Calculated properties

formula	system	theory	remark	result
Ti→Rh substitution (Ti in place of Rh) at the Σ3 (111)[1-10] symmetric tilt GB in CsCl-structure RhAl	areal solute density 1/0.61 nm⁻²	PBEsol	not checked against measurements; the fracture surfaces are metastable	Rice-Wang embrittlement energy per solute atom, signed negative for embrittlers and positive for cohesion enhancers, solute at its lowest-energy site on either fracture surface -1.02 eV
Al-doped Σ11 (113)[1-10] symmetric tilt grain boundary in fcc Rh	areal solute density 1/0.84 nm⁻²	PBEsol	only its sign in r2SCAN was checked against measurements	Rice-Wang embrittlement energy per solute atom, signed negative for embrittlers and positive for cohesion enhancers, solute at its lowest-energy site on either fracture surface -0.23 eV
grain-boundary Hf in bcc Mo, S3 (112)[1-10] symmetric tilt boundary	areal solute density 1/0.73 nm⁻²	r2SCAN	only its sign was checked against measurements	Rice-Wang embrittlement energy per solute atom, signed negative for embrittlers and positive for cohesion enhancers, solute at its lowest-energy site on either fracture surface -0.51 eV; W_sep(segregated) − W_sep(clean), solute at the lowest-energy site on either fracture surface -0.11 J/m²
magnesium at the coincidence interface joining the (111) face of copper to the tantalum-terminated (0001) face of trigonal Ta2N	1 solute per 0.72 nm², 13:9 surface unit cell match, twist angle 13.9°, Ta2N strain -1.2% and -1.2%	RPBE	the same calculation in r2SCAN missed its lab check; an idealized interface, with no sites tried inside the Ta2N; the conductor would break within itself first	ΔW_sep per solute atom (Rice-Wang), solute on the Cu fracture surface, negative for embrittlement -0.16 eV
interstitial F at the Σ11 (113)[1-10] symmetric tilt grain boundary in L12 Al3Sc	areal solute density 1/1.11 nm⁻²	r2SCAN	not checked against measurements	solute-induced change in the work of separation per solute atom in the Rice-Wang model, solute staying where cleavage leaves it (negative = embrittling) -1.51 eV; change in ideal work of separation per area, solute remaining where cleavage leaves it -0.22 J/m²; segregation energy to the free surface from an interstitial site in bulk Al3Sc, solute left where cleavage leaves it (negative if bound) -2.84 eV
chlorine substituted for silicon at the (103)[010] symmetrical tilt grain boundary in C11b-structured WSi2	areal solute density 1/1.00 nm⁻²	RPBE	not checked against measurements	Rice-Wang embrittlement energy per solute atom, signed negative for embrittlers and positive for cohesion enhancers, solute at its lowest-energy site on either fracture surface -4.30 eV
As substituting for Si at the Σ11 (113)[1-10] symmetric tilt grain boundary in fluorite NiSi2	one solute atom per 0.72 nm²	r2SCAN	not checked against measurements	Rice-Wang embrittlement energy per solute atom, signed negative for embrittlers and positive for cohesion enhancers, solute at its lowest-energy site on either fracture surface -0.99 eV; W_sep(segregated) − W_sep(clean), solute at the lowest-energy site on either fracture surface -0.22 J/m²; free surface segregation energy E_seg (bulk NiSi2 substitutional reference, solute in its lowest-energy site on either fracture surface, exothermic negative) -1.57 eV
hydrogen at the coincidence-lattice interface of copper (111) with the nitrogen-terminated (0001) face of WC-type TaN	1 solute per 0.66 nm², 4:3 surface unit cell match, twist angle 30°, TaN strain -0.6% and -0.6%	r2SCAN	this method missed its lab check; an idealized interface, with no sites tried inside the TaN; the fracture surfaces are metastable	change in ideal work of separation per segregant atom, Rice-Wang thermodynamic model, segregant on the TaN fracture surface (negative if embrittling) -1.71 eV; solute effect on work of separation, ΔW_sep per unit area, solute on the TaN cleavage surface -0.41 J/m²
Hg at the Σ9 (221)[1-10] symmetric tilt grain boundary in fcc Al	one solute atom per 0.96 nm²	PBEsol	only its sign in r2SCAN was checked against measurements	Rice-Wang embrittlement energy per solute atom, signed negative for embrittlers and positive for cohesion enhancers, solute at its lowest-energy site on either fracture surface -0.51 eV
Mn substituting for Sc at the coincidence interface of Al3Sc(111) with O-terminated α-quartz SiO2(0001)	one solute atom per 0.87 nm², matched at 3:4 surface cells, rotated by 30°, SiO2 strained by 1.7% and 1.7%	r2SCAN	this method missed its lab check; an idealized interface, with no sites tried inside the SiO2; the partner has distorted; a lower structure may exist; the conductor would break within itself first; the fracture surfaces are metastable; the bare oxygen-rich face may have a lower form	change in ideal work of separation per segregant atom, Rice-Wang thermodynamic model, segregant on the Al3Sc fracture surface (negative if embrittling) -0.57 eV; solute effect on work of separation, ΔW_sep per unit area, solute on the Al3Sc cleavage surface -0.11 J/m²
interstitial B solute at the symmetric tilt grain boundary of θ-CuAl2 with boundary plane (101) and tilt axis [010]	areal solute density 1/0.92 nm⁻²	PBEsol	not checked against measurements; a lower structure of the clean boundary exists	solute-induced change in the work of separation per solute atom in the Rice-Wang model, solute staying where cleavage leaves it (negative = embrittling) 0.09 eV
Al3Sc(111) / TaN(0001) (WC type, N-terminated) coincidence interface containing interstitial B	1 solute per 0.87 nm², 1:4 surface unit cell match, twist angle 0°, TaN strain -1.6% and -1.6%	PBEsol	the same calculation in r2SCAN missed its lab check; an idealized interface, with no sites tried inside the TaN; the conductor would break within itself first; the fracture surfaces are metastable	change in ideal work of separation per segregant atom, Rice-Wang thermodynamic model, segregant on the TaN fracture surface (negative if embrittling) -3.70 eV
interstitial H atom at the Σ9 (221)[1-10] symmetric tilt boundary of CsCl-structured RuAl	areal solute density 1/0.80 nm⁻²	RPBE	not checked against measurements	solute-induced change in the work of separation per solute atom in the Rice-Wang model, solute staying where cleavage leaves it (negative = embrittling) -0.56 eV
P solute atom in the Σ7 (321)/[-111] symmetric tilt GB in face-centred cubic Ir	areal solute density 1/0.83 nm⁻²	r2SCAN	only its sign was checked against measurements	solute-induced change in the work of separation per solute atom in the Rice-Wang model, solute staying where cleavage leaves it (negative = embrittling) -0.82 eV; change in ideal work of separation per area, solute remaining where cleavage leaves it -0.16 J/m²
interstitial H at the coincidence interface of RuAl(110) with Si-terminated 3C-SiC(111)	one solute atom per 1.64 nm², matched at 13:20 surface cells, rotated by 16.1°, SiC strained by 0.8% and -1.3%	r2SCAN	this method missed its lab check; an idealized interface, with no sites tried inside the SiC	change in ideal work of separation per segregant atom, Rice-Wang thermodynamic model, segregant on the RuAl fracture surface (negative if embrittling) -0.39 eV; solute effect on work of separation, ΔW_sep per unit area, solute on the RuAl cleavage surface -0.04 J/m²
Bi at the coincidence interface of Cu(111) with two sheets of graphene	1 solute per 0.66 nm², 12:13 surface-cell coincidence, twist 16.1°, graphene strain -1.5% and -1.5%	RPBE+D4	the same calculation in r2SCAN missed its lab check; an idealized interface, with no sites tried inside the graphene	W_sep(with solute) − W_sep(clean) per solute atom (Rice-Wang, solute on the graphene fracture surface) 3.00 eV
Al solute atom at a CSL interface of Cu(111) and Ti(0001)	solute coverage 1 atom per 0.66 nm², 4:3 coincidence cell, 30° rotation, Ti strained -0.6% and -0.6%	PBEsol	the same calculation in r2SCAN missed its lab check; an idealized interface, with no sites tried inside the Ti; the conductor would break within itself first	ΔW_sep per solute atom (Rice-Wang), solute on the Cu fracture surface, negative for embrittlement -0.20 eV
O at the coincidence-lattice interface of Ru(0001) on Ti(0001)	solute coverage 1 atom per 1.01 nm², 16:13 coincidence cell, 13.9° rotation, Ti strained 2.2% and 2.2%	r2SCAN	this method missed its lab check; an idealized interface, with no sites tried inside the Ti; a lower structure may exist; the conductor would break within itself first	ΔW_sep per solute atom (Rice-Wang), solute on the Ti fracture surface, negative for embrittlement -1.30 eV; ΔW_sep (solute on the Ti fracture surface) -0.21 J/m²
Zr at the (10-11)[1-210] symmetric tilt grain boundary in hcp Ru	one solute atom per 0.66 nm²	r2SCAN	only its sign was checked against measurements	Rice-Wang embrittlement energy per solute atom, signed negative for embrittlers and positive for cohesion enhancers, solute at its lowest-energy site on either fracture surface -1.01 eV; W_sep(segregated) − W_sep(clean), solute at the lowest-energy site on either fracture surface -0.25 J/m²
O on the N site at the (11-21) twin boundary in WC-type TaN	areal solute density 1/0.66 nm⁻²	r2SCAN	not checked against measurements; the host has moments that may be an artifact	Rice-Wang embrittlement energy per solute atom, signed negative for embrittlers and positive for cohesion enhancers, solute at its lowest-energy site on either fracture surface -1.65 eV; W_sep(segregated) − W_sep(clean), solute at the lowest-energy site on either fracture surface -0.40 J/m²; free surface segregation energy E_seg (bulk TaN substitutional reference, solute in its lowest-energy site on either fracture surface, exothermic negative) -2.25 eV
Mo at the coincidence interface of Cu(111) with β-Si3N4(0001)	one solute atom per 0.50 nm², matched at 9:1 surface cells, rotated by 0°, Si3N4 strained by -0.3% and -0.3%	r2SCAN	this method missed its lab check; an idealized interface, with no sites tried inside the Si3N4; the conductor would break within itself first; the fracture surfaces are metastable; includes a transfer of charge that parted faces wouldn't have	change in ideal work of separation per segregant atom, Rice-Wang thermodynamic model, segregant on the Si3N4 fracture surface (negative if embrittling) -0.53 eV; solute effect on work of separation, ΔW_sep per unit area, solute on the Si3N4 cleavage surface -0.17 J/m²
interstitial N at the coincidence interface of Si-terminated CoSi2(111) with two sheets of graphene	1 solute per 1.10 nm², 3:7 surface-cell coincidence, twist 10.9°, graphene strain 0.1% and 0.1%	RPBE+D4	the same calculation in r2SCAN missed its lab check; an idealized interface, with no sites tried inside the graphene	change in ideal work of separation per segregant atom, Rice-Wang thermodynamic model, segregant on the CoSi2 fracture surface (negative if embrittling) 0.09 eV
Co at the coincidence interface of Ru(0001) with bcc Ta(110)	one solute atom per 0.76 nm², matched at 6:5 surface cells, rotated by 19.5°, Ta strained by 0.2% and -1.8%	PBEsol	the same calculation in r2SCAN missed its lab check; an idealized interface, with no sites tried inside the Ta; the conductor would break within itself first	ΔW_sep per solute atom (Rice-Wang), solute on the Ta fracture surface, negative for embrittlement 0.26 eV
S substituting for Al at the coincidence interface of Al-terminated θ-CuAl2(001) with Ti(0001)	solute coverage 1 atom per 1.08 nm², 3:15 coincidence cell, 15° rotation, Ti strained 0.1% and -3.6%	r2SCAN	this method missed its lab check; an idealized interface, with no sites tried inside the Ti; the partner has distorted; a lower, rearranged form isn't counted; the host has moments that may be an artifact; the interface was relaxed in a higher electronic state; the conductor would break within itself first	change in ideal work of separation per segregant atom, Rice-Wang thermodynamic model, segregant on the CuAl2 fracture surface (negative if embrittling) -0.26 eV; solute effect on work of separation, ΔW_sep per unit area, solute on the CuAl2 cleavage surface -0.04 J/m²